With HSE06+D3(BJ), we obtain for 3R-MoS2 [R3m] a calculated largest spacing between adjacent energy levels near the Fermi level of 1.231 eV and a calculated E_gap (HOMO-LUMO) of 1.231 eV.

With DFT-PBEsol, we obtain for Co substituting for Au (site 1 of 2) in KAuCl4 [P21/c] (1 in 4) a length of lattice vector a of 8.590 Å, a unit-cell parameter b of 6.347 Å, a lattice parameter c of 12.08 Å, an average of the 4 shortest interatomic distances from the doping site of 2.185 Å and a relative variation of the volume per atom of -2.483 %.

With DFT-HSE06, we obtain for an As atom occupying a Cu lattice site in tetragonal CuSrO2 (1 in 8) a mean density of states in a window of roughly ±0.4 eV centred on EF of 0.120 states/eV per atom.

With DFT-PBEsol, we obtain for tetragonal Al3AuY4(110) [P4/mmm] (5.0 Å film) an E_surf of 1.17 J/m2.

Calculations on an I atom occupying a Te lattice site in rhombohedral ordered YTe0.5S0.5 [R3m] (1 in 13) with DFT-HSE06 (remark: doubtful: it includes the strain energy of another functional's geometry) yield a substitutional energy of 1.47 eV.

Calculations on orthorhombic Zn3Ir2Ca3 [Cmcm] with r²SCAN+SOC yield a mean density of states in a window of roughly ±0.4 eV centred on EF of 0.384 states/eV per atom.

Calculations on δ-Al3FeSi2 [Pbcn] with DFT-r2SCAN yield a length of lattice vector a of 6.026 Å, a unit-cell parameter b of 6.027 Å and a lattice parameter c of 9.395 Å.

Calculations on a Cr atom occupying a Fe lattice site in tetragonal FePdCl4 [I-4] (1 in 4) with DFT-r2SCAN (remark: doubtful) yield a length of lattice vector a of 7.040 Å, a lattice parameter c of 6.343 Å, an average of the 4 shortest interatomic distances from the doping site of 2.245 Å and a relative variation of the volume per atom of 0.738 %.

Calculations on a W atom occupying a Ta lattice site in rhombohedral TaBi2NaO6 [R3] (1 in 4) with DFT-PBEsol yield a substitutional energy of 3.53 eV.

With PBEsol+SOC, we obtain for tetragonal RuU2C2 [I4/mmm] a magnetic moment of 0.03 μB/atom.

With DFT-HSE06, we obtain for a Br atom occupying an I lattice site (site 2 of 2) in rhombohedral YNaK2I6 [R3] (1 in 18) a length of lattice vector a of 8.446 Å, a lattice parameter c of 21.37 Å, an average of the 4 shortest interatomic distances from the doping site of 3.178 Å and a relative variation of the volume per atom of -1.139 %.

With HSE06+D3, we obtain for a two-dimensional crystal of rhombohedral Sr2SeBr2 [R-3m] (3 layers) a calculated lowest direct band-gap energy E_dir of 4.749 eV.

With DFT-HSE06, we obtain for a neutral vacant Sr site in hexagonal Ga3Pd2Sr [P6/mmm] (36-atom cell, from the pure elements) (remark: doubtful: it includes the strain energy of another functional's geometry) an energy of formation of 3.19 eV.

With PET-OMat-S (machine-learned potential), we obtain for a Co atom occupying a Ni lattice site in hexagonal Cu2Ni3Y [P6/mmm] (1 in 18) a substitutional energy of 0.50 eV.

With PET-OMat-S (machine-learned potential), we obtain for orthorhombic InAl2As3 [Cmc2_1] a Hill shear modulus of 33.35 GPa, a modulus of elasticity (Hill average) of 84.43 GPa, an E_mix (ref. InAs and AlAs, both P63mc) of 1.971 meV per atom, a VRH Poisson's ratio of 0.266, a Vickers hardness (empirical model) of 5.035 GPa and a longitudinal wave speed cL in a polycrystal of 4.931 km s⁻¹.

With HSE06+D3, we obtain for a two-dimensional crystal of monoclinic ordered Hf0.5Ti0.5SSe [C2/m] (2 layers) an energy of cleavage of 0.28 J/m2.

Calculations on an In atom occupying a Sn lattice site (site 3 of 3) in monoclinic Sn5Se6 [C2/m] (20% In) with mBEEF yield a mean density of states in a window of roughly ±0.4 eV centred on EF of 0.329 states/eV per atom.

Calculations on triclinic ordered Pt5Se0.5S3.5 [P1] with DFT-r2SCAN yield a mean atomic volume of 17.1 Å^3/atom.

Calculations on a (100) slab of IrZrSi (about 13 Å thick) with DFT-r2SCAN yield a mean density of states in a window of roughly ±0.2 eV centred on EF of 0.603 states/eV per atom.

Calculations on tetragonal TaNa3S4 [I-42m] with SevenNet-0 (machine-learned potential) (remark: without LO-TO splitting) yield a highest Γ-point phonon frequency of 429 cm^-1.

With PBEsol+DMFT, we obtain for cubic GaZnMn2(110) [Fm-3m] (6.2 Å film) a calculated band-gap energy of 0.00 eV.

With PET-OMat-S (machine-learned potential), we obtain for Pb substituting for Sb in YZrSb [I4/mmm] (1 in 10) a substitutional energy of 1.32 eV.

Calculations on a Pb atom occupying a Sb lattice site (next to 2 Y and 4 Zr) in tetragonal ZrY2Sb3 [I4/mmm] (1 in 15) with DFT (LDA) yield a mean density of states in a window of roughly ±0.4 eV centred on EF of 0.378 states/eV per atom.

With AM05, we obtain for Co substituting for Ru in RuIr3 [P63/mmc] (1 in 6) (remark: doubtful: it includes the strain energy of another functional's geometry) a substitutional energy of 0.10 eV.